Simulation summary

Within HSE06, B-Nb₂O₅ is found to have a high-frequency dielectric constant of 5.09, a lowest zone-centre optical mode frequency of 101 cm⁻¹ and a highest Γ-point phonon frequency including LO–TO splitting of 1005 cm⁻¹. Mg2RhH6 [Fm-3m] was studied in PBE, where its atomic volume equals 8.0 Å³/atom. La₂Sr₂Sb₃ [I2₁3, #199] was studied in r²SCAN, where its magnetic moment per atom equals 0.14 μB/atom. PbRb₂F₄ [I4/mmm, #139] was studied in r2SCAN+rVV10, where its lowest zone-centre optical mode frequency equals -83 cm⁻¹ and its highest Γ-point phonon frequency including LO–TO splitting equals 368 cm⁻¹. Within HSE06, wurtzite CuI [P63mc] is found to have an E_form of -0.38 eV atom⁻¹. As measured, CuI (cubic, F-43m) has a formation enthalpy of -68 kJ/mol (298 K). Within r2SCAN+D4, cubic As₄O₆ is found to have a magnetic moment per atom of 0.00 μB/atom. Within an optimally tuned hybrid (PBE-based), KAsSe₂ [P1̄, #2] is found to have a tuned short-range Fock exchange fraction α of 31.1 % and a ⟨r²⟩ − ⟨r⟩² of the Wannier function used for tuning of 2.34 Å². Within r2SCAN with independent particles and HSE06's gap, at 589 nm, Rb₂TeO₃ [P3̄, #147] is found to have a Δn at 589 nm (for hν < direct E_g) of 0.098 and an index of refraction at λ = 589 nm (if hν is below the direct bandgap) of 1.74. ZnMg₃Te₄ [I4̄2m, #121] was studied in HSE06, where its theoretical smallest direct gap equals 2.94 eV. Within HSE06, NaBrO2 [C2/c] is found to have a theoretical smallest direct gap of 3.21 eV. CdSiP₂ [Pca2₁, #29] was studied in r2SCAN+rVV10, where its E_form equals -0.28 eV atom⁻¹. In the lab, CdSiP2 (I-42d) shows a formation enthalpy of -108.8 kJ/mol. Within r²SCAN, PbSe [Cmcm] is found to have a high-frequency dielectric constant of 15.18. In experiments on PbSe (cubic, Fm-3m), the electronic permittivity is 24. Within r²SCAN, MoZnBa₃O₇ [Cmcm, #63] is found to have a theoretical E_P at the smallest direct gap of 0.00 eV. Within r2SCAN+rVV10, Pb₂GeS₄ [C2/c, #15] is found to have a highest hole effective mass in any crystal direction of 15.91 m_e, a splitting between the top two valence bands at the VBM of 0.34 eV, a minimum energy separation to the next conduction band for states near the CBM of 0.41 eV, a closest approach in energy of the top valence band to the next lower band around the VBM of 0.05 eV and a mean valence-band hole mass parallel to the layers of 0.24 m_e. Within r2SCAN+rVV10, ScBr3 [P63/mcm] is found to have a mass density of 3.79 g cm⁻³, a decomposition energy ΔE_d (compound minus competing phases) of 61 meV per atom and an E_coh per atom of 4.06 eV atom⁻¹. In experiments on ScBr3 (R-3), the density is 3.91 g/cm³ (293 K) and the cohesive energy is 3.68 eV per atom (heats of formation). TiTaCN [R3m] was studied in r²SCAN, where its atomic volume equals 10.4 Å³/atom. Rh₃Mg₄Sb [Im3̄m, #229] was studied in r²SCAN, where its mass density equals 6.72 g cm⁻³, its decomposition energy ΔE_d (compound minus competing phases) equals 213 meV per atom, its E_coh per atom equals 3.55 eV atom⁻¹ and its N(E_F) equals 0.65 per eV per atom. Within r2SCAN+rVV10, MnBr₃ [R3, #146] is found to have an E_form of -0.92 eV atom⁻¹. Within HSE06, Ag₃P₁₆I₃ [Pmn2₁, #31] is found to have a theoretical band-gap energy of 1.03 eV. MnWP [Pnma, #62] was studied in r²SCAN, where its maximum atomic magnetic moment μ_max equals 2.10 Bohr magnetons, its saturation magnetic polarisation J_s equals 0.00 T, its abs((N_↑ − N_↓)/(N_↑ + N_↓)) at E_F equals 0.0 % and its ferromagnetic stabilization energy relative to the lowest competing magnetic order equals -74 meV per magnetic atom. ThAlGe [P63/mmc] was studied in PBEsol, where its theoretical band-gap energy equals 0.00 eV. Within r2SCAN+rVV10, NbAgRb₂Se₄ [Fddd, #70] is found to have a mass density of 4.52 g cm⁻³, a decomposition energy ΔE_d (compound minus competing phases) of -26 meV per atom and an E_coh per atom of 3.88 eV atom⁻¹. Zr₂SeS₂ [Cc, #9] was studied in a learned potential, on a structure that the potential relaxed and DFT didn't, where its MLIP-relaxed volume (no DFT relaxation) equals 20.42 Å³/atom, its MLIP formation energy (MLIP-relaxed structure, no DFT relaxation) equals -1.724 eV atom⁻¹ and its MLIP energy above competing phases (MLIP-relaxed structure, no DFT relaxation) equals 33 meV per atom. Within PBEsol, BiPb₂Ba₆ [I4mm, #107] is found to have a magnetic moment per atom of 0.00 μB/atom.